Computed values

The (130) surface of IrB3S3 in Cm was studied in r2SCAN meta-GGA (remark: may be polar), where its γ_surf equals 1.08 J m-2.
A (101) slab of cesium tetrachloropalladate(II) in I4/mmm, No. 139 was studied in r2SCAN+rVV10, where its γ_surf equals 0.15 J m-2.
Within r2SCAN meta-GGA, the (0001) surface of BaCu2Ga in R-3m (another cut) is found to have a γ_surf of 0.83 J m-2.
A (103) slab of YIr2Si2 in I4/mmm, No. 139 was studied in r2SCAN meta-GGA, where its γ_surf equals 1.87 J m-2.
A (201) slab of Th3Si2 in P4/mbm, No. 127 was studied in DFT (PBE), where its γ_surf equals 1.26 J m-2.
A (101) slab of SrPdPb in Pnma, No. 62 was studied in r2SCAN meta-GGA, where its γ_surf equals 0.59 J m-2.
Within r2SCAN+rVV10, a (001) slab of Ba2Sr2Mo3O10 in I4/mmm, No. 139 is found to have a γ_surf of 1.00 J m-2.
Within DFT (PBE), a (110) slab of BaZn in Pm-3m, No. 221 is found to have a γ_surf of 0.42 J m-2.
A (10-10) slab of Mg2HfTa6O11 in P-3m1, No. 164 was studied in r2SCAN meta-GGA (remark: perhaps lowered by a distortion), where its γ_surf equals 1.61 J m-2.
Within r2SCAN meta-GGA, a (105) slab of LaNi2B2 in I4/mmm, No. 139 (NSP calculation) is found to have a γ_surf of 1.65 J m-2.
A (001) slab of Ba2Pt2SiP in P21, No. 4 was studied in r2SCAN meta-GGA, where its γ_surf equals 0.82 J m-2.
A (110) slab of Y3ScH in Pm-3m, No. 221 was studied in r2SCAN+rVV10, where its γ_surf equals 1.29 J m-2.
Within r2SCAN+rVV10, a (10-11) slab of thallium(III) chloride in R-3c, No. 167 is found to have a γ_surf of 0.26 J m-2.
A (113) slab of Pt5PbP in P4/mmm, No. 123 was studied in r2SCAN meta-GGA, where its γ_surf equals 1.07 J m-2.
Within DFT (PBE), a (211) slab of LaAu in Pm-3m, No. 221 is found to have a γ_surf of 0.74 J m-2.
A (103) slab of KPdPtGe2 in I4mm, No. 107 was studied in r2SCAN+rVV10, where its γ_surf equals 0.79 J m-2.
A (311) slab of cubic zirconium monoxide was studied in DFT (PBE) (remark: perhaps lowered by a distortion), where its γ_surf equals 0.60 J m-2.
Within r2SCAN meta-GGA, the (001) surface of KHf4Os3Au2 in P4/mmm (another cut) is found to have a γ_surf of 0.87 J m-2.
Within r2SCAN meta-GGA, a (20-21) slab of Ba2Rh9B6 in P6/mmm, No. 191 is found to have a γ_surf of 1.68 J m-2.
A (0001) slab of LiTh4Sb2Te3 in P-3m1, No. 164 was studied in r2SCAN+rVV10, where its γ_surf equals 0.44 J m-2.
Within r2SCAN+rVV10, a (10-1) slab of CsSiN2H in Cm, No. 8 is found to have a γ_surf of 0.25 J m-2.
Within r2SCAN meta-GGA, a (110) slab of Heusler Cu2ZrAl is found to have a γ_surf of 1.89 J m-2.
Within r2SCAN+rVV10, a (0001) slab of Hf5Hg3C4 in P-3m1, No. 164 is found to have a γ_surf of 0.96 J m-2.
Within DFT (PBE), a (101) slab of Ir2SiB2 in I4/mmm, No. 139 is found to have a γ_surf of 1.34 J m-2.
Within r2SCAN+rVV10, a (20-1) slab of niobium diarsenide in C2/m, No. 12 is found to have a γ_surf of 1.33 J m-2.
A (10-1) slab of CdI in P21/m, No. 11 was studied in r2SCAN+D4, where its γ_surf equals 0.13 J m-2.
Within r2SCAN meta-GGA, a (100) slab of tetragonal germanium arsenide is found to have a γ_surf of 0.37 J m-2.
A (10-10) slab of ScPtSn in P-62m, No. 189 was studied in r2SCAN meta-GGA, where its γ_surf equals 1.39 J m-2.
Within r2SCAN meta-GGA, a (311) slab of Ba2PtHg in Fm-3m, No. 225 is found to have a γ_surf of 0.36 J m-2.
Within r2SCAN meta-GGA, a (010) slab of BaLuPt2 in Pmn21, No. 31 is found to have a γ_surf of 0.55 J m-2.
Within r2SCAN+rVV10, a (331) slab of NaZnAs in F-43m, No. 216 is found to have a γ_surf of 0.42 J m-2.
Within r2SCAN meta-GGA, a (111) slab of LiMgTa4O12 in Pmmm, No. 47 is found to have a γ_surf of 1.36 J m-2.